Cu4MgNb2Te8 [C222], temperature: 600, bands: hse06, carriers: holes, doping: 19 / r²SCAN's bands fitted to HSE06's (with spin-orbit coupling) / E_CBM − E_VBM of the bands used (HSE06+SOC) 1.35 eV
CeLa₂CaN₄ [C2/m], temperature: 600, bands: hse06, carriers: electrons, doping: 19 / r²SCAN's bands fitted to HSE06's (with spin-orbit coupling) / E_CBM − E_VBM of the bands used (HSE06+SOC) 1.56 eV